1. Si0.5Ge0.5(100): OH on each dimer Si, H on each dimer Ge, on alternate sides of the row, etch step (*GeH)(*Si)2Si(OH) + HF(g) → (*GeH)(*Si)SiF(OH) + *SiH (HF breaking the Si-Si back bond), at a site where one Si atom starts bonded to O at 1.66, Si at 2.35, Si at 2.37, Ge at 2.47 Å, 1.22 nm² cell: HSE06-D3(BJ)//r2SCAN+rVV10 (remark: not checked against measurements; one random arrangement of the alloy) adsorption energy before reaction (negative if bound) -0.63 eV, ΔE from the separated reactants to the product -0.82 eV
2. a free-standing (110) film of 6 cation layers cut from tetragonal (P42/nmc) Hf0.5Zr0.5O2, indexed on a 3.6 × 3.6 × 5.2 Å cell, Hf and Zr in alternate planes, with 1 × (3 O replaced by 2 N) on each face per 26 Å² cell: r2SCAN on r2SCAN+rVV10 geometries (remark: not checked against measurements; it may have no barrier to the lower form; only metastable) surface energy per unit area (mean of both faces, relative to the crystal and free NH3 and H2O at 0 K) 5.07 J m-2, ΔE vs. bulk m-phase (P21/c) and free NH3 and H2O at 0 K 1497.9 meV per cation, absolute electrostatic potential energy difference between the vacuum regions on either side of the slab 1.65 eV